Formula & Symmetry & Method & Lowest optical phonon at the zone centre (negative if imaginary) [cm⁻¹] \\
\hline
tetragonal ordered IrIn₀.₅Al₀.₅ & P4/mmm, No. 123 & DFT-r2SCAN & 82.13 \\